compound & space group & system & functional & theoretical band gap [eV] \\
\hline
F$_{6}$Li$_{2}$Nb & P$\bar{3}$1m, No. 162 & (10$\bar{1}$0) facet, 17.1 Å film & r2SCAN+SOC & 0.00 \\
HgS$_{3}$Sn$_{2}$ & I4/mmm, No. 139 & (1 0 0) facet, 3.9 Å film & HSE06 & 2.28 \\
Y3Cu2Zn4 & - & (001) film, about 8 Å thick (on the ordered crystal's own axes) & LDA & 0.00 \\
Ag$_{6}$Al$_{4}$CuNi$_{5}$ & Fmm2, No. 42 & - & HSE06 & 0.00 \\